First-principles data

BaH2TeO2F4 [Pmn21] by DFT-PBEsol (remark: doubtful) => CBM effective mass 1.87 m_e
SnGeO₃ [P2₁/c] by r²SCAN+rVV10 => CBM effective mass 0.57 m_e
Bi₂CaSr₄O₂ [P4/mmm] by DFT-r2SCAN => CBM effective mass 0.19 m_e
NaKGe₂As₂ [P3m1] by DFT-PBEsol => CBM effective mass 0.25 m_e
CuSe₂Cl [P2₁/c], freestanding sheet, 2-layer by DFT (LDA) => CBM effective mass 1.22 m_e
YHfCoAs2 [P63mc] by DFT-HSE06 (remark: doubtful) => CBM effective mass 0.31 m_e
Al₃InAs₃Sb [P3m1] by DFT (LDA) => CBM effective mass 0.06 m_e
PdRbCsSe₂ [C2/m] by DFT-r2SCAN => CBM effective mass 0.80 m_e
SnZnKCs [Ama2] by DFT-r2SCAN => CBM effective mass 0.77 m_e
CdAl4As4Se [R3m] by DFT (LDA) => CBM effective mass 0.10 m_e
HfCa₃Sr₃O₈ [C2/m] by DFT (LDA) => CBM effective mass 0.66 m_e
Rb2ZrBr3Cl3 [Fmm2] by MS1 (remark: doubtful) => CBM effective mass 2.03 m_e
Zn₄Cd₂STeSe₄ [Cm] by DFT-r2SCAN => CBM effective mass 0.12 m_e
Cu3Sc3SiSe8 [P-4] by DFT-r2SCAN => CBM effective mass 0.65 m_e
MgAg2SiTe4 [I-42m] by DFT-r2SCAN => CBM effective mass 0.15 m_e
NaK₇O₄ [Imm2] by DFT-r2SCAN => CBM effective mass 0.41 m_e